First-principles data

a free-standing (111) film of 4 cation layers cut from brookite (Pbca) TiO2, indexed on a 9.2 × 5.4 × 5.1 Å cell, with 4 H2O taken up on each face per 74 Å² cell
functional: one-shot HSE06 on r²SCAN+rVV10 orbitals and geometries
remark: not checked against measurements; these methods wrongly put other TiO2 phases below rutile
energy relative to the bulk rutile (P42/mnm) phase and free H2O at 0 K: -44.0 meV per cation
energy of the crystal that it was cut from relative to the bulk rutile (P42/mnm) phase: -42.7 meV per cation

free-standing rutile (P42/mnm) GeO2(001) slab with 10 cation layers, 2×2 in-plane cell, uptake of 4 H2O per face per 78 Å²
functional: r²SCAN on r²SCAN+rVV10 geometries
remark: not checked against measurements
energy relative to the bulk rutile (P42/mnm) phase and free H2O at 0 K: 125.3 meV per cation